Calculated properties

Formula & Case & Theory & Remark & Energy of the transition state less that on the clean surface, both relative to the gas [eV] \\
\hline
the reaction Ir(MeCp)(cod)* → Ir(cyclo[C(CH2)CHCHCHCH])(cod)* + H* on Ir(211) precovered with 7.7 CO per nm² & 1.82 nm² cell, cod: 1,5-cyclooctadiene & optB88-vdW//rev-vdW-DF2 & the same calculation in rev-vdW-DF2 missed its lab check on clean surfaces' barriers; it binds differently on the clean surface & 2.68 \\
RhCl(PF3)2(ads) → Rh(PF3)2(ads) + Cl(ads) on Rh(211) at a CH3 precoverage of 7.9 nm⁻² & 1.78 nm² cell & RPBE//rev-vdW-DF2 & the barrier may be too high, as the path starts above the reactants' lowest state; the saddle has no imaginary mode on a rigid slab; the layer rearranges into a higher form than its reference, and a lower one may exist; the search may have missed a lower arrangement of the layer; the clean surface's value is doubtful & 5.37 \\